First-principles data

With r2SCAN+rVV10, we obtain for the point defect $\mathrm{Ta_{Ge}}$ in ordered GeSe$_{0.75}$S$_{0.25}$ (space group P-1) (ordered alloy, Wyckoff position 2i with 1 S and 2 Se neighbors at an average distance of 2.53 Å) (remark: the spin is unsure) a local moment on the Ta atom (charge +2, in its PAW sphere) of 0.61 μB, a local moment on the Ta atom (charge +1, in its PAW sphere) of 1.14 μB, a local moment on the Ta atom (charge 0, in its PAW sphere) of 1.42 μB, a local moment on the Ta atom (charge -1, in its PAW sphere) of 1.06 μB and a local moment on the Ta atom (charge -2, in its PAW sphere) of 0.56 μB.
With DFT (r2SCAN), we obtain for the point defect $\mathrm{Ta_{i}}$ in hexagonal La$_2$O$_3$ (space group P-3m1) (remark: the spin is unsure; a lower state may be missing) a local moment on the Ta atom (charge 0, in its PAW sphere) of 0.52 μB.